clean Mo(110) surface, reaction Ru(tmm)(CO)3 → Ru(tmm)(CO)2* + CO* (Ru(tmm)(CO)3 = tricarbonyl(trimethylenemethane)ruthenium), lateral cell area 1.12 nm², under 10 Pa of gas
functional: transition-state theory on r²SCAN+rVV10
remark: this method missed its lab check on sticking probabilities; a lower path may exist; the adsorbed molecule has a nearly broken bond
log10 of the prefactor of the reaction from the adsorbed state in s⁻¹ at 250 °C: 13.5
log k (base 10, k in s⁻¹) for the surface reaction from the adsorbed state at 250 °C: 9.7